Computed values

With r²SCAN, we obtain for NaHTe (space group No. 11) (remark: without LO-TO splitting) an ω_max(Γ) of 2054 cm⁻¹.
With EAM (force field), we obtain for Ta3W2 (space group No. 139) (remark: without LO-TO splitting) an ω_max(Γ) of 164 cm⁻¹.
With TM, we obtain for MgCu2SiS4 (space group Pmn21) (+1% biaxial strain in the (001) plane) a calculated smallest direct gap of 1.887 eV. Experiment gives unstrained MgCu2SiS4 (orthorhombic, Pmn21) a band gap of 3.2 eV.
Calculations on Ga2Sb2TeS3Se2 (space group No. 1) with MGGAC (remark: doubtful) yield a mh* (harmonic average over directions) of 0.793 m_e.